Calculated properties

compound; space group; system; experiment; functional; remark; result
Hf2ZrSe5Te; P3m1; Bi on the Te site (Bi(Te)), 1 in 4; -; PBE+D3(BJ); -; density of electronic states g(E) within roughly 0.4 eV on either side of the Fermi level 0.220 states/eV per atom
ordered Si0.5Sn0.5; P3m1; -; -; r2SCAN+rVV10; -; density of electronic states g(E) within roughly 0.4 eV on either side of the Fermi level 0.147 states/eV per atom
Au4PbSiP4; Amm2; -; -; DFT (PBE); -; density of electronic states g(E) within roughly 0.4 eV on either side of the Fermi level 0.287 states/eV per atom
Si2CGe; P3m1; Bi substituting for Ge, 1 in 9; -; PBE+D3(BJ); -; density of electronic states g(E) within roughly 0.4 eV on either side of the Fermi level 0.281 states/eV per atom
ordered Hf0.5Ti1.5N; Amm2; Sn on the Ti site (Sn(Ti)) (site 2 of 2), 16.7% Sn; -; rev-vdW-DF2; -; density of electronic states g(E) within roughly 0.4 eV on either side of the Fermi level 0.552 states/eV per atom
AsSbSeTe2; C2; I on the Se site (I(Se)) (next to 2 As and 4 Sb), 1 in 6; -; DFT (PBE); -; density of electronic states g(E) within roughly 0.4 eV on either side of the Fermi level 0.486 states/eV per atom
ZrTi2SnTe8; P2/m; Al on the Sn site (Al(Sn)), 1 in 4; -; r2SCAN+rVV10; -; density of electronic states g(E) within roughly 0.4 eV on either side of the Fermi level 0.405 states/eV per atom
Hf2TaSe6; P-3m1; Cl on the Se site (Cl(Se)) (site 2 of 3), 1 in 24; -; rev-vdW-DF2; -; density of electronic states g(E) within roughly 0.4 eV on either side of the Fermi level 0.269 states/eV per atom
L12 Ni3Fe; Pm-3m; -; C11 = 246 GPa (298 K), C12 = 148 GPa (298 K); DFT (PBE); -; "density of electronic states g(E) within roughly 0.4 eV on either side of the Fermi level 0.851 states/eV per atom; degree of spin polarisation around E_F -59.58 %; polycrystalline shear modulus in the Voigt-Reuss-Hill approximation 98.64 GPa; isotropic Young's modulus in the Voigt–Reuss–Hill (VRH) scheme 253.7 GPa; elastic stiffness c11 279.6 GPa; elastic stiffness c12 156.4 GPa"
TiNb3Li4; R-3m; Mn on the Li site (Mn(Li)) (site 1 of 2), under -1% of biaxial strain in the (111) plane, 1 in 16; -; DFT-LDA; -; density of electronic states g(E) within roughly 0.4 eV on either side of the Fermi level 0.640 states/eV per atom
LiFeP; P4/nmm; neutral P monovacancy (V(P)), 24-atom cell; -; r2SCAN meta-GGA; doubtful; "density of electronic states g(E) within roughly 0.4 eV on either side of the Fermi level 0.387 states/eV per atom; degree of spin polarisation around E_F 0.88 %; total magnetization of the cell 4.389 μB; max. atomic spin moment m_s 2.357 μB"
ordered Al0.5Ga0.5Sb; C222; -; -; DFT (PBE); -; density of electronic states g(E) within roughly 0.4 eV on either side of the Fermi level 0.396 states/eV per atom